PtIn$_2$I$_8$ (space group C2/m) was studied in r²SCAN+rVV10, where its field gradient Vzz (In) equals 13.1 ×10²¹ V/m², its field gradient's asymmetry (In) equals 0.54, its quadrupole coupling size (In) equals 244 MHz and its highest NQR line (In) equals 39.7 MHz.
SrGaAl (space group P4/nmm) was studied in r²SCAN, where its formation energy equals -0.46 eV/atom.
Within r²SCAN + SOC, NaMg$_2$IO$_6$ (space group Pnnm) is found to have a valence spin splitting of 0.00 meV, a valence spin splitting coefficient α of 0.00 eV Å, a conduction spin splitting of 0.00 meV and a conduction spin splitting coefficient α of 0.00 eV Å.
Within r²SCAN, Cu$_2$ZnSiSeS$_3$ (space group Cm) is found to have an elastic constant (C11) of 146 GPa, an elastic constant (C12) of 42.6 GPa, an elastic constant (C13) of 67.6 GPa, an elastic constant (C22) of 137 GPa, an elastic constant (C23) of 68.3 GPa and an elastic constant (C33) of 113 GPa.
Within r²SCAN, SmZnGa (space group P6$_3$/mmc) is found to have an electrons per atom (filled shells, Ga 4p) of 2.9 and a band centre from the Fermi level (filled shells, Ga 4p) of -1.91 eV.
SrPd2S4 (space group P21/m) was studied in r²SCAN, where its elastic constant (C44) equals 21.0 GPa, its elastic constant (C55) equals 27.7 GPa, its elastic constant (C66) equals 19.3 GPa, its elastic constant (C15) equals -7.5 GPa, its elastic constant (C25) equals -15.8 GPa and its elastic constant (C35) equals 1.2 GPa.
ZrV(PO4)3 (space group R3c) was studied in r²SCAN, where its nearest neighbours (P–O) equals 1.50 Å, its nearest neighbours (V–O) equals 1.81 Å and its nearest neighbours (Zr–O) equals 2.05 Å.
Within r²SCAN + SOC, K$_2$Cd$_2$SeS$_2$ (space group C2/m) is found to have a valence spin splitting of 0.00 meV, a valence spin splitting coefficient α of 0.00 eV Å, a conduction spin splitting of 0.00 meV and a conduction spin splitting coefficient α of 0.00 eV Å.
BaAu$_2$In (space group Pnma) was studied in r²SCAN, where its mean Bader basin volume (Ba) equals 27.0 Å³, its mean Bader basin volume (Au) equals 28.9 Å³ and its mean Bader basin volume (In) equals 22.8 Å³.
Within r²SCAN, Mn$_3$FeN$_3$ (space group P6$_3$/mmc) is found to have a states at the Fermi level of 0.33 per eV per atom.
Ba5RhBr5 (space group C2/m) was studied in r²SCAN+rVV10 shifted to the HSE06 gap, where its theoretical onset above band gap equals 0.22 eV, its onset of direct absorption at 10 per μm equals 0.79 eV, its direct absorption at 589 nm equals 12 per μm and its efficiency of an ideal solar cell 0.5 μm thick by direct absorption equals 11.4 %.
Within r²SCAN, the 193Ir Mössbauer parameters of Ti$_4$Ir$_7$Si$_6$ (space group Im$\bar{3}$m) is found to have a mean isomer shift against Ir metal of 0.15 mm/s.
Within r²SCAN, Hf$_2$ZrTaN (space group P4/mmm) is found to have a unscreened plasma energy of free electrons of 4.56 eV, a least unscreened plasma energy over polarisations of 4.46 eV, a lowest plasmon of 19.50 eV, a plasmonic quality −ε1/ε2 at 633 nm of 0.06, a sunlight absorbed by an opaque piece of 43 % and a daylight through a 10 nm film of 24 %.
Within r²SCAN, La$_2$YPt$_9$ (space group R$\bar{3}$m) is found to have a unscreened plasma energy of free electrons of 3.07 eV, a least unscreened plasma energy over polarisations of 2.38 eV, a plasmonic quality −ε1/ε2 at 633 nm of 0.19, a sunlight absorbed by an opaque piece of 40 %, a daylight through a 10 nm film of 22 % and a width of hyperbolic range of 0.00 eV.
Within r²SCAN, ErNiGe$_3$ (space group Cmmm) is found to have a nearest neighbours (Ni–Ge) of 2.26 Å and a nearest neighbours (Er–Ge) of 3.04 Å.
ScHf$_2$Co$_3$ (space group P4/mmm) was studied in r²SCAN, where its unscreened plasma energy of free electrons equals 4.21 eV, its least unscreened plasma energy over polarisations equals 3.75 eV, its lowest plasmon equals 14.75 eV, its sunlight absorbed by an opaque piece equals 51 %, its daylight through a 10 nm film equals 27 % and its width of hyperbolic range equals 0.00 eV.
Hf$_2$Co$_3$Zn (space group R$\bar{3}$m) was studied in r²SCAN, where its permittivity at 633 nm (ε1) equals -1.5 and its permittivity at 633 nm (ε2) equals 25.
Within r²SCAN, ordered Ba$_{1.5}$Sr$_{1.5}$Au$_2$ (space group Amm2) is found to have a resistivity times mean free path along worst axis of 39.9 ×10⁻¹⁶ Ω m².
Within r²SCAN+U, SrCuZnF6 (space group C2) is found to have a volume of 14.1 Å³/atom.
BaLaAgS3 (space group Cmcm) was studied in r²SCAN+rVV10, where its energy above hull equals 0.0 meV/atom, its cohesive energy equals 5.10 eV/atom and its density equals 5.14 g/cm³.
Within r²SCAN+rVV10, Cs3Rb2Cl3F2 (space group I4/mmm) is found to have a nearest neighbours (Rb–F) of 2.65 Å, a nearest neighbours (Cs–F) of 2.74 Å and a nearest neighbours (Cs–Cl) of 3.37 Å.
BaPt4Si4 (space group I4/m) was studied in r²SCAN, where its mean Bader charge (Ba) equals 1.38 e, its mean Bader charge (Pt) equals -1.53 e and its mean Bader charge (Si) equals 1.18 e.
NaBC4N4 (space group Fd-3m) was studied in r²SCAN, where its mean Bader basin volume (Na) equals 9.7 Å³, its mean Bader basin volume (B) equals 2.0 Å³, its mean Bader basin volume (C) equals 12.6 Å³ and its mean Bader basin volume (N) equals 25.2 Å³.
CoIr$_2$Se$_6$ (space group Pnnm) was studied in r²SCAN, where its nearest neighbours (Co–Se) equals 2.37 Å and its nearest neighbours (Ir–Se) equals 2.45 Å.